Calculated properties

* Al on W sites at the (211) twin boundary in C11b WSi2, one solute atom per 0.85 nm²: DFT (r2SCAN) (remark: not checked against measurements) minimum segregation energy over all sites, relative to a substitutional site in bulk WSi2 (negative if bound) -1.30 eV
* Ti substituting for Si at the coincidence interface of tetragonal WSi2(110) with N-terminated TiN(111), one solute atom per 0.71 nm², matched at 4:9 surface cells, rotated by 0.2°, TiN strained by 1.2% and 0.4%: RPBE (remark: not checked against measurements; an idealized interface, with no sites tried inside the TiN; the solute relaxes over 1 Å off that site) minimum segregation energy over all sites, relative to a substitutional site in bulk WSi2 (negative if bound) -2.38 eV